Simulation summary

Formula	Space group	System	experiment	Method	Remark	Result
VTaC2 (vanadium tantalum carbide)	P4/mmm, No. 123	(110) surface plane, slab thickness = 8.6 Å	-	DFT-PBE	-	work function Φ 3.80 eV
TiTaWN3 (titanium tantalum tungsten nitride)	P3m1, No. 156	C atom occupying a N lattice site (next to 3 Ta and 3 W), 1 of 12 replaced	-	DFT-r2SCAN	-	electronic density of states near the Fermi level (within about 0.4 eV) 0.285 states/eV per atom
Si3GeSn2	P3m1, No. 156	(11-20) surface plane, 8.3-Å-thick slab passivated with hydrogen	-	DFT-PBE	doubtful: it includes the strain energy of another functional's geometry	surface formation energy with respect to the bulk and H2 molecules 0.201 J m⁻²
Sr-Pd-Pt compound SrPdPt	Imma, No. 74	-	-	DFT-r2SCAN	-	cell volume per atom 20.1 Å³ per atom
Sb2SeTe2	R-3m, No. 166	2D slab, 1 ML	-	PBE+D4	doubtful	EA 3.25 eV
Sc2GaAl3N6	C2/m	-	-	DFT-PBEsol	-	low-frequency dielectric constant 32.7
diaspore (HAlO2)	Pnma, No. 62	(010) surface plane, slab thickness = 4.3 Å	-	HSE06@PBE	-	E_vac − E_VBM 9.88 eV
B3 CaS	-	P atom occupying a S lattice site, 1 of 16 replaced	-	DFT-PBE	-	ΔE_sub 3.60 eV
PtCu3	P2/m	(100) surface, 8.4 Å film	-	DFT (LDA)	-	mean distance to the closest neighbouring atom 2.440 Å; extent of the slab's atomic coordinates along the surface normal 6.987 Å; smallest interatomic separation 2.384 Å
Bi3Sb5 (bismuth antimonide)	R3m, No. 160	neutral vacant Bi site, Bi-rich environment, 32 atoms per supercell	-	WC	-	defect formation enthalpy ΔHf 1.67 eV
NbWHfTiO8	Pm	-	-	DFT-r2SCAN	-	crystallographic density Dx 7.581 g/cm3; mean distance to the closest neighbouring atom 1.989 Å; lattice parameter a 4.805 Å; lattice parameter b 2.994 Å; lattice parameter c 9.608 Å; lattice angle β of the conventional cell 90.24 degrees
Cu2Sb-type MnAlGe	P4/nmm	(100) surface, 5.8 Å film	-	DFT (LDA)	-	electronic density of states near the Fermi level (within about 0.2 eV) 0.797 states/eV per atom; spin polarization P close to the Fermi level -23.89 %; max. atomic spin moment ms 2.264 μ_B
ZnHgSeSO8	Pm, No. 6	neutral vacant O site (site 6 of 6), 24-atom host supercell, chemical potentials taken from the elemental phases	-	DFT (LDA)	doubtful: it includes the strain energy of another functional's geometry	defect formation enthalpy ΔHf 1.06 eV
ZnSiN2	P3m1, No. 156	(11-20) surface plane, slab thickness = 7.7 Å	-	DFT-PBEsol	doubtful: it includes the strain energy of another functional's geometry	surface energy per unit area 1.42 J m⁻²
Ga3PAsSb	Cm, No. 8	-	-	DFT-PBE	without LO-TO splitting	top zone-centre optical mode 333 cm-1
ordered GaSb0.8As0.2	I-4, No. 82	-	-	PET-OMat-S+D3(BJ) (machine-learned potential)	-	ΘD (elastic) 260.4 K
perovskite MgKF3	Pm-3m, No. 221	-	-	DFT-HSE06	-	theoretical largest gap near EF 9.654 eV; theoretical HOMO-LUMO energy gap ΔEHL 9.654 eV
In3P2As	Imm2, No. 44	(100) surface plane, slab thickness = 8.4 Å	-	DFT-r2SCAN	-	EA 3.89 eV
Ge3SeS5	C2, No. 5	-	-	HSE06@PBE	-	theoretical bandgap energy 3.08 eV
TiWSi4 (titanium tungsten silicide)	F222, No. 22	-	-	PW91	-	electronic density of states near the Fermi level (within about 0.2 eV) 0.331 states/eV per atom
fluorite-type LaH2	Fm-3m, No. 225	(110) surface plane, slab thickness = 9.9 Å	-	DFT (LDA)	doubtful: it includes the strain energy of another functional's geometry	surface energy per unit area 1.04 J m⁻²
YScInN3 (yttrium scandium indium nitride)	Imm2, No. 44	(010) surface plane, slab thickness = 9.4 Å	-	r2SCAN+rVV10	doubtful: it includes the strain energy of another functional's geometry	surface energy per unit area 1.28 J m⁻²
B2 AlFe	-	(110) surface plane, slab thickness = 6.1 Å	-	DFT-PBEsol	doubtful: it includes the strain energy of another functional's geometry	surface energy per unit area 2.37 J m⁻²
M'-TaYO4	-	(010) surface plane, slab thickness = 16.3 Å	-	BLYP	doubtful: it includes the strain energy of another functional's geometry	surface energy per unit area 0.45 J m⁻²
CaMgO4	P21/c	(001) surface, 7.7 Å film	-	DFT-PBEsol	-	E_vac − E_VBM 4.57 eV
YScGaN3 (yttrium scandium gallium nitride)	P3m1, No. 156	C atom occupying a N lattice site (next to 3 Ga and 3 Sc), 1 of 12 replaced	-	DFT (LDA)	doubtful: the moment doesn't fit the electron count, so bands are partly filled on this k-mesh	total magnetic moment per cell 0.708 μ_B; max. atomic spin moment ms 0.271 μ_B
Hf2SnS6	-	sheet	-	DFT-PBEsol	-	EA 5.48 eV
AuCu3-type Pb3La	-	-	formation enthalpy = -206 kJ/mol (AuCu3 type, 298 K, calorimetry)	DFT-PBE	-	E_f -0.45 eV/atom
HfZr	P-6m2	(11-20) surface, 9.5 Å film	-	DFT-PBEsol	doubtful	electronic density of states near the Fermi level (within about 0.2 eV) 0.886 states/eV per atom
In4TeSSe2	Cm	sheet, 2 layers	-	PBE+D4	-	electron effective mass m* 0.17 m_0
SrAlSnH (strontium aluminum tin hydride)	P3m1, No. 156	(11-20) surface plane, slab thickness = 8.9 Å	-	SCAN	doubtful: it includes the strain energy of another functional's geometry	surface energy per unit area 0.83 J m⁻²
Cr3S4	C2/m	-	-	DFT-PBE	not the ground state	theoretical bandgap energy 0.00 eV